r2SCAN+rVV10 run on MgTiO3 (01-12) [R-3]/Si3N4 (10-10) [P31c] stack finished: work of separation = 2.17 J/m², shortest distance across = 1.62 Å, interface dipole = -1.18 eV
r2SCAN+rVV10 run on SrPd2 (111) [Fd-3m]/CuAlS2 (103) [I-42d] stack (remark: this method failed a lab check: work of separation) finished: work of separation = 1.73 J/m²
r2SCAN+rVV10 run on F-43m ScNiBi(110) on P-4m2 Ga2AsP(112) [zincblende (110)] finished: work of separation = 1.36 J/m², shortest distance across = 2.33 Å, interface dipole = -0.707 eV
r2SCAN run on ZnSc2O4 (space group No. 62) finished: energy of formation = -3.13 eV/atom
r2SCAN+rVV10 run on Zr3O (0001) [R-3c]/Bi2Te3 (0001) [R-3m] stack (remark: this method failed a lab check: work of separation) finished: work of separation = 2.31 J/m²
r2SCAN+rVV10 run on V5Se8 (space group No. 12) finished: volume = 19.9 Å³/atom
r2SCAN run on Hf2GaC (space group No. 194) finished: net moment = 0.00 μB/atom
r2SCAN run on Cd2Sn2As3N (space group C2) finished: computed band gap = 0.00 eV
HSE06 with r2SCAN's spin-orbit shift run on CH/MoxW1−xSe2 (x = 0.75) bilayer finished: computed lower sheet's gap = 1.78 eV, computed upper sheet's gap = 4.32 eV
HSE06+SOC run on junction between ZnS1−xTex (x = 0.625) and CdxMg1−xS (x = 0.75), pseudomorphic on MgSe(001) finished: electron barrier from the first layer into the second = -0.579 eV, hole barrier from the first layer into the second = 1.26 eV, computed first layer's gap = 1.80 eV, computed second layer's gap = 2.49 eV
r2SCAN run on PdV gate electrode on Al2O3 (remark: a learned potential made the glass; this method failed a lab check: effective work function on HfO₂) finished: effective work function = 4.35 eV
r2SCAN+rVV10 run on Mg2Ge (110) [Fm-3m]/BaF2 (110) [Fm-3m] stack, coincidence cell 2 finished: work of separation = 1.06 J/m², shortest distance across = 1.98 Å, interface dipole = 2.28 eV